Crystal & Symmetry & Case & Method & Electron affinity [eV] \\
\hline
NaSr$_3$NbO$_6$ (11$\bar{2}$0) surface & R$\bar{3}$c & terminated by 2 Sr, with 2 O beneath, from the bulk band edges & HSE & -0.42 \\
C$_5$H$_{10}$N$_7$NaO$_2$ (101) surface & P$\bar{1}$ & H$_2$O-terminated, with N beneath, from the bulk band edges & r2SCAN+rVV10 & 1.81 \\